compound, system, method, remark, ⁷¹Ga quadrupolar coupling constant C_Q [MHz], quadrupolar asymmetry parameter η_Q
amorphous InGaZnO4, "Ga atom (bonded to 5 O; to 4 O without the defect; 2.40 Å from the defect) at interstitial H (charge +1; as a hydroxyl; nearest metals Ga at 2.4 Å, Ga at 2.7 Å, Zn at 2.7 Å, Ga at 2.8 Å and Ga at 3.2 Å)", r2SCAN meta-GGA, such values missed their lab check; a learned potential made the glass; includes a lasting rearrangement of the glass, -9.0, 0.64